DFT results

A Te-on-Zn antisite defect (TeZn) in ordered ZnTe₀.₂₅Se₀.₇₅ (No. 160) (site 3a at 0 0 0.49, in the growth that favours it most) was studied in r²SCAN+rVV10 with HSE06 band edges (remark: further charges may be stable), where its defect formation enthalpy with the Fermi energy at midgap equals 2.36 eV.
Within r2SCAN meta-GGA, a randomly mixed alloy of B₀.₉₂₃Al₀.₀₇₇As (No. 216) is found to have a formation energy from the elements of -0.08 eV per atom.